Simulation summary

| formula | symmetry | case | method | remark | formation energy E$_{f}$ [eV] |
|---|---|---|---|---|---|
| AlInSb$_{2}$ | P3m1, no. 156 | neutral indium monovacancy ($\mathrm{V_{In}}$) (site 1 of 3), 36-atom supercell, elemental reference states | r²SCAN | doubtful: it includes the strain energy of another functional's geometry | 2.41 |
| Cu$_{4}$YLi | F$\bar{4}$3m, no. 216 | neutral yttrium monovacancy ($\mathrm{V_{Y}}$), 24-atom supercell, elemental reference states | SevenNet-l3i5 (machine-learned potential) | - | 1.69 |